Simulation summary

With GGA-PBE, we obtain for LiAgB2Si2 [P-3m1] an average volume per atom of 14 Å3/atom.

With LDA, we obtain for BaMnSb2 [I4/mmm] (biaxially strained by +2.4% in the (100) plane, cell otherwise fixed) a magnetic moment of 0.0 μB/atom.

Calculations on Mg4SeTe3 [P3m1] (+1.5% biaxial strain in the (0001) plane) with GGA-PBE yield an average volume per atom of 33 Å3/atom.

With PBE0, we obtain for ScGe2SbSe5 [P3m1] a computed energy band gap of 1.6 eV.

Calculations on Cd2AsCl [P3m1] (-1% biaxial strain in the (0001) plane) with GGA-PBE yield an E_strained − E_unstrained of 1.475 meV per atom and a mean in-plane stress (negative in compression) of -0.781 GPa.

With LAK, we obtain for ordered MnSe0.5Te0.5 [P3m1] (remark: not the ground state) an average volume per atom of 30 Å3/atom.

Calculations on GeScGaTe4 [R3m] with PW91 yield a DOS near EF (about ±0.2 eV) of 0.416 states/eV per atom.

With LDA, we obtain for In2AlAs2Sb [Imm2] (under uniaxial strain of +2% in the [001] direction) an a-axis lattice constant of 4.242 Å, a cell length b of 4.272 Å, a length of lattice vector c of 18.49 Å, a ρ_calc of 5.235 g/cm3, a nearest-neighbor distance averaged over all atoms of 2.585 Å and a shortest As–X distance (X in the first shell) of 2.503 Å.

With HSE06@PBE, we obtain for a two-dimensional crystal of WTe2 (tungsten(IV) telluride) (uniaxial ΔL/L0 = -0.8% along the in-plane direction orthogonal to a shortest lattice vector) (remark: doubtful: the step to a band edge, which was taken from another method's bands, may not hold here) a computed energy band gap of 1.7 eV.

With GGA-PBE, we obtain for CoNb2O6 (cobalt(II) niobate) [P42/mnm] a heat of formation of -2.2 eV per atom.

With GGA-PBEsol, we obtain for ordered Mg0.2Zn0.8O [R-3m] (-1% biaxial strain parallel to (0001)) a computed energy band gap of 1.4 eV. Experimentally, Mg0.2Zn0.8O (alloy, wurtzite, P63mc) has an optical gap of 3.75 eV (film, 300 K, nominal composition, Mg fraction 0.1725 by EDX, Tauc plot of absorption).

Calculations on Ta2VC3 [Immm] with GGA-PBEsol yield a DOS near EF (about ±0.2 eV) of 0.426 states/eV per atom.